First-principles data

According to GGA-PBE, the (100) surface of gallium(III) antimonide (I-4m2) (8.3 Å film) has an avg. NN distance rNN of 2.844 angstrom, a z_max − z_min of the slab's atomic positions of 5.821 angstrom and a minimum distance between any two atoms of 2.802 angstrom. According to r²SCAN+rVV10, a substitutional manganese impurity at the vanadium site in TiVGe₄ (F222) (1 in 6) (remark: doubtful: it includes the strain energy of another functional's geometry) has a substitutional energy of 0.81 eV. According to GGA-PBEsol, a substitutional bromine impurity at the tellurium site (site 2 of 2) in ordered MgS₀.₇₅Te₀.₂₅ (Pm) (1 in 4) (remark: doubtful: the moment doesn't fit the electron count, so bands are partly filled on this k-mesh) has a cell spin magnetic moment of 0.889 μ_B and a maximum local spin moment of 0.053 μ_B. According to r²SCAN+D3(BJ), the (001) surface of Ga₂Al₂GeO₈ (C2/m) (15.2 Å film) (remark: doubtful: it includes the strain energy of another functional's geometry) has a surface energy of 1.82 J/m2. At the DFT-LDA level, the (001) surface of HfVGe (I4/mmm) (21.6 Å film) (remark: doubtful: it includes the strain energy of another functional's geometry) shows a surface energy of 1.99 J/m2. At the GGA-PBEsol level, ordered Ge₀.₅SiSn₀.₅C (Imm2) shows a density of states within about 0.2 eV of the Fermi energy of 0.250 states/eV per atom, a VRH shear modulus G of 68.74 GPa and a Hill Young's modulus EH of 173.3 GPa. At the PET-MAD-S 1.6 (machine-learned potential) level, the (110) surface of bcc indium metal (16.2 Å film) shows a surface energy of 0.34 J/m2. In the lab, In (I4/mmm) shows a mean surface energy of 0.63 J/m² (generally measured just below the melting point). At the DFT-LDA level, the (001) surface of Fe (Fm-3m) (3.4 Å film) shows a work function φ of 5.09 eV. Experiment gives Fe (Im-3m) a work function of 4.4 eV ((001) face, approximate value). According to PET-OMat-S (machine-learned potential), the neutral aluminum vacancy (site 1 of 2) in C14 zirconium dialuminide (36-atom cell, Al-rich) has a formation energy E_f of 1.68 eV. At the HSE06@PBE level, the (11-20) surface of sodium yttrium chloride (R-3) (14.1 Å film) shows a computed minimum direct band gap of 6.073 eV. At the r²SCAN level, the (001) surface of clinopyroxene MgGeO3 (C2/c) (10.2 Å film) shows an E_vac − E_VBM of 6.66 eV. According to MACE-MPA-0 (machine-learned potential), Ga substituting for Si in Si2N2O (Cmc21) (1 in 12) has a substitutional energy of 2.59 eV. According to PBE+D3(BJ), Ga substituting for Ge (site 2 of 2) in SnGeC2 (P3m1) (1 in 8) (remark: doubtful: it includes the strain energy of another functional's geometry) has a substitutional energy of 0.65 eV. According to GGA-PBEsol, the (10-10) surface of wurtzite boron monophosphide (8.3 Å film) has a computed band gap of 0.60 eV. Experiment gives bulk BP (adamantine, F-43m) a band gap of 2.0 eV (300 K). At the r²SCAN level, the (110) surface of zinc monoxide (P4₂/mnm) (17.6 Å film) shows an E_vac − E_VBM of 6.04 eV. In the lab, ZnO (P63mc) shows an ionisation energy of 7.92 eV. According to LDA (VWN), Pd₂Au₃ (C2/m) (remark: doubtful) has a density of states within about 0.2 eV of the Fermi energy of 0.414 states/eV per atom. At the SCAN level, the (110) surface of galena (lead monosulfide) (Fm-3m) (10.6 Å film) shows a computed minimum direct band gap of 0.246 eV. In the lab, bulk PbS (rocksalt, Fm-3m) shows a smallest direct gap of 0.41 eV (300 K). According to r²SCAN, the (110) surface of calcium boride (Pm-3m) (8.8 Å film) has an avg. NN distance rNN of 1.849 angstrom, a z_max − z_min of the slab's atomic positions of 7.559 angstrom and a minimum distance between any two atoms of 1.636 angstrom. At the PET-MAD-S 1.6 (machine-learned potential) level, TiPtSi₂ (Pmn2₁) shows a bulk elastic modulus of 148 GPa. According to GGA-PBE, the (11-20) surface of RbScO₂ (P6₃/mmc) (8.2 Å film) has a surface energy of 0.63 J/m2. According to PBE+D3(BJ), NbSnSeS3 (Pm) has a density of states within about 0.4 eV of the Fermi energy of 0.361 states/eV per atom and a mixing energy relative to NbSnS₄ and NbSnSe₄ in the P2/m structure of -1.294 meV atom⁻¹. According to MACE-MPA-0 (machine-learned potential), a substitutional bromine impurity at the oxygen site (site 2 of 3) in NaLaZr₂O₆ (Imm2) (1 in 18) has a substitutional energy of 3.64 eV. According to GGA-PBEsol, a substitutional cobalt impurity at the yttrium site in Ga₃YN₄ (P-43m) (1 in 4) (remark: doubtful) has a substitutional energy of 3.87 eV. At the PET-OMat-S (machine-learned potential) level, a substitutional copper impurity at the magnesium site in ordered Mg₀.₅Zn₀.₅O (P4/mmm) (1 in 8) shows a substitutional energy of 5.05 eV.